1. orthorhombic Pu2NSCl2 (Pmc21, no. 26): r2SCAN+rVV10 formation enthalpy -2.1 eV per atom
2. orthorhombic BiNiHf (Pmma, no. 51): r2SCAN+rVV10 minimum Ni–Ni interatomic distance 2.45 angstrom, minimum hafnium–nickel bond distance d_min 2.64 angstrom, minimum nickel–bismuth bond distance d_min 2.70 angstrom
3. tetragonal Ga16Co3Sc4 (P4/mmm, no. 123): r2SCAN minimum cobalt–gallium bond distance d_min 2.31 angstrom, minimum Ga–Ga interatomic distance 2.56 angstrom, minimum scandium–gallium bond distance d_min 2.87 angstrom
4. monoclinic GaY4SeS2 (P2/m, no. 10): r2SCAN average atomic basin volume of yttrium from Bader analysis 16.0 Å3, average atomic basin volume of gallium from Bader analysis 32.8 Å3, average atomic basin volume of selenium from Bader analysis 31.1 Å3, average atomic basin volume of sulfur from Bader analysis 28.4 Å3
5. monoclinic Na2SrMgP2O8 (P21/c, no. 14): r2SCAN effective mass of holes at an angle of 8° to [101] 8.9 m_e, mh* along b 11 m_e, effective mass of holes at an angle of 13° to [10−1] 12 m_e
6. monoclinic Ba3PbS4O16 (Pm, no. 6): r2SCAN electron occupation of the 3p subshell per sulfur atom 1.2, mean energy of the filled sulfur 3p states measured from the valence band edge -5.77 eV, electron occupation of the 2p subshell per oxygen atom 4.9, mean energy of the filled oxygen 2p states measured from the valence band edge -2.55 eV
7. Cs2Hg3Ge2S8 (P-1): r2SCAN + SOC SOC-corrected r2SCAN band gap 2.32 eV
8. monoclinic Rh2S2BrCl (Cm, no. 8): r2SCAN+rVV10 shifted to the HSE06 gap refractive index at 589 nm for light polarized almost perpendicular to the bc plane 2.98, n(589 nm) at 5° from c 3.55, refractive index nb at 589 nm 3.65
9. hexagonal ZnPdTb (P-62m, no. 189): r2SCAN average atomic basin volume of terbium from Bader analysis 17.2 Å3, average atomic basin volume of palladium from Bader analysis 23.7 Å3, average atomic basin volume of zinc from Bader analysis 17.5 Å3
10. orthorhombic WMnO4 (Cmcm, no. 63): r2SCAN+U shifted to the HSE06 gap lowest photon energy with direct absorption coefficient α_dir ≥ 1 μm⁻¹ 4.72 eV, calculated absorption onset relative to the band gap 0.10 eV, lowest photon energy with direct absorption coefficient α_dir ≥ 10 μm⁻¹ 4.77 eV, 589 nm absorption coefficient due to k-conserving transitions 0.00 per μm, theoretical maximum power conversion efficiency of a 0.5 μm thick solar cell from direct absorption 0.0 %
11. orthorhombic Cu3PS4 (Pmn21, no. 31): r2SCAN hole effective mass along a 0.77 m_e, mh* along b 1.2 m_e, hole mass parallel to the c-axis 1.4 m_e
12. Ca4GaSi3 (Pmm2): r2SCAN imaginary part of the interband dielectric function at 0.5 eV 4.8, imaginary part of the interband dielectric function at 0.75 eV 5.1, imaginary part of the interband dielectric function at 1 eV 8.6, imaginary part of the interband dielectric function at 1.25 eV 11, imaginary part of the interband dielectric function at 1.5 eV 9.3, imaginary part of the interband dielectric function at 2 eV 12